DFT results

Within LDA, CuNi2Co (Cmmm, No. 65) is found to have an a-axis lattice constant of 4.897 Å, a b of 6.888 Å, a unit-cell parameter c of 2.430 Å, a mass per unit volume of 9.721 g/cc and a mean nearest-neighbour (NN) spacing of 2.430 Å.